Computed values

tetragonal SrPt₂B₂N (space group I4/mmm), at 5 GPa by PBEsol (remark: without LO-TO splitting) => highest Γ-point phonon frequency 1299 cm-1
orthorhombic Ta₃W₆NbMo₂ (space group Immm) by PBEsol => K0 277 GPa
Ti2InAl (space group P4/mmm) by MS1 => D(E) averaged from about 0.2 eV below to about 0.2 eV above EF 0.706 states/eV per atom, mean Fermi velocity ⟨vF⟩ 3.496 10⁵ m/s
HfMo3C2N2 (space group P-3m1) by MACE-MPA-0 (machine-learned potential) => Voigt–Reuss–Hill shear modulus 98.88 GPa, Young's modulus (Voigt–Reuss–Hill average) 268.4 GPa, stiffness matrix element C11 459.4 GPa, stiffness matrix element C12 205.4 GPa, stiffness matrix element C13 237.2 GPa, stiffness matrix element C33 571.2 GPa